First-principles data

* (10-11) La3Cu2 surface [R-3]: DFT (r2SCAN) γ_surf 0.81 J m-2
* (111) SrCa(O2)2 surface [C2]: DFT (r2SCAN) γ_surf 0.68 J m-2
* (210) RuTeSe surface [P213]: r2SCAN+rVV10 γ_surf 1.50 J m-2
* (110) luzonite-type In3GaAs4 surface [P-43m]: DFT (r2SCAN) γ_surf 0.59 J m-2
* (100) LiSb3O4I2 surface [Amm2]: r2SCAN+rVV10 γ_surf 0.43 J m-2
* magnesiochromite (magnesium chromite), (100)-oriented surface: r2SCAN+U+rVV10 γ_surf 1.83 J m-2
* (001) chrome carbide surface [Cmcm]: DFT (r2SCAN) γ_surf 2.18 J m-2
* (110) YMoB4 surface [Pbam]: DFT (r2SCAN) γ_surf 2.74 J m-2